DFT results

r2SCAN run on B3 V2 (space group Cmcm, No. 63), isolated Pd solute atom finished: heat of solution of palladium on the vanadium sublattice = 1.47 eV, enthalpy of solution of Pd substituting for V at the solubility limit = 1.69 eV, misfit volume of substitutional palladium on the vanadium sublattice = 3.3 Å3